Task: estimate the rev-vdW-DF2 result for a (11-20)-oriented LaZrNi₂Ge₂ surface (P-3m1, #164) (slab thickness = 4.2 Å).
Answer: work function φ 3.88 eV

Task: estimate the DFT-PBEsol result for Zn2MgCdS3Se (Pm).
Answer: bulk modulus K 65 GPa

Q: What does DFT-PBEsol give for a (100)-oriented IrRhCo₂ surface (I-4m2, #119) (slab thickness = 7.2 Å)?
A: The electronic density of states near the Fermi level (within about 0.2 eV) is 1.555 states/eV per atom, the spin polarization near the Fermi level is -23.03 % and the largest local magnetic moment (spin contribution) is 1.712 μB.

Task: estimate the r²SCAN+D3(BJ) result for Li₂IrI₂Br₄ (C2/m, #12) (remark: doubtful: the cells may be in different spin or electronic states, so their differences needn't come from the stated change).
Answer: electronic density of states near the Fermi level (within about 0.4 eV) 0.542 states/eV per atom and enthalpy of mixing ΔH_mix from the P-31m end members Li₂IrBr₆ and Li₂IrI₆ -1.711 meV atom⁻¹